trigonal Zr₅NbC₃N₃ [P3m1, trigonal] was studied in MACE-MPA-0 (machine-learned potential), where its elastic constant C44 equals 171.1 GPa.